strained cells' stresses (r²SCAN) run on monoclinic Sn5AuAg2P6 (Cm) finished: longitudinal modulus M passed to AMSET = 102 GPa